TaIr$_3$B$_2$ in P6/mmm / GGA-PBE / cell volume per atom: 12.8 Å³ per atom
CoBeB in P4/nmm / GGA-PBE / density ρ: 5.71 g cm⁻³ / energy above the convex hull of competing phases: 33 meV atom⁻¹ / E$_{coh}$ per atom: 5.26 eV atom⁻¹ / N(E$_F$): 0.27 per eV per atom
RhAsS in P2$_1$3 / r²SCAN+rVV10 / heat of formation: -0.76 eV atom⁻¹
Ni$_3$O$_4$ in C2/m / r²SCAN+U / cell volume per atom: 9.8 Å³ per atom